Calculated properties

Y3PbC in Pm-3m, no. 221 by DFT (PBEsol) → density of states within about 0.4 eV of the Fermi level 0.439 states/eV per atom, shear modulus (Hill average) 63.96 GPa, Young's modulus (Hill average) 153.2 GPa, elastic constant C11 185.1 GPa, elastic constant C12 34.18 GPa, elastic constant C44 57.26 GPa